monoclinic MnCu₂S₂ (C2) by r2SCAN → largest atomic magnetic moment 4.11 Bohr magnetons, saturation magnetization 0.00 T, energy advantage of parallel spin alignment over the best alternative arrangement -147 meV per magnetic atom